compound  system  functional  remark  barrier of the easiest single hop [eV]  solution energy at the easiest hop's saddle (against bulk B) [eV]
added B atom in a-Hf₄₁Si₁₁N₄₈  geometry-optimized from the largest cavities, site average  PBEsol on r2SCAN geometries  the same calculation in r2SCAN missed its lab check; a learned potential made the glass; single hops understate the barrier to diffusion  0.79  1.30